Computed values

Within rev-vdW-DF2, the band of the Si-O stretch of O bonded to Hf and Si (mixed with the Hf-O stretch of O bonded to Hf and Si; one mode per cell) at the reacting site after the step O-HfCl(OH)2* + H2O → O-Hf(OH)3* + HCl (earlier: HfCl4 binds at O-H and loses Cl as HCl, then H2O replaces the grafted group's Cl with OH, releasing HCl (twice)) on (101) surface of α-cristobalite SiO2 with 4.9 Q³ silanols/nm² (slab model with a cell area of 1.6 nm²) (remark: not checked against measurements; the product may have lower forms) is found to have an infrared intensity (per cell, field normal to the surface) of 340 km/mol.